{"compound": "B2 AlIr", "space_group": "#221", "system": "Ir-site Pd (PdIr), 1 out of 16", "method": "r2SCAN+SOC", "substitution energy E_sub [eV]": 0.63}
{"compound": "ε-FeSi-type NiSi", "system": "Si-site Cu (CuSi), 1 out of 16", "method": "r2SCAN+SOC", "substitution energy E_sub [eV]": -1.21}